Calculated properties

Sc-doped polar orthorhombic Hf0.5Zr0.5O2 (Pca2₁) with Sc on 6.25% of cation sites and charge-compensating vacancies on 1.56% of O sites, (001) film, -1% biaxial strain, one Hf15Zr15Sc2O63 SQS / r2SCAN+rVV10 / effective CN of O: 3.4 / average bond length lav of O: 2.126 Å
antipolar orthorhombic (Pbca) Hf0.5Zr0.5O2 with Ce on 6.25% of the cation sites, clamped to the polar phase's (001) plane at -2% biaxial strain, in its own lowest orientation, one quasi-random Hf15Zr15Ce2O64 cell / r2SCAN+rVV10 / effective CN of O: 3.4 / average bond length lav of O: 2.147 Å
Al-doped polar orthorhombic Hf0.5Zr0.5O2 (Pca2₁) with Al on 6.25% of cation sites and charge-compensating vacancies on 1.56% of O sites, film constrained in plane to the (111) net of the polar phase, biaxially strained by -2%, own lowest-energy orientation, alloy modeled by one Hf15Zr15Al2O63 SQS / r2SCAN+rVV10 (remark: the best-oriented polar phase is strongly distorted) / effective CN of O: 3.2 / average bond length lav of O: 2.101 Å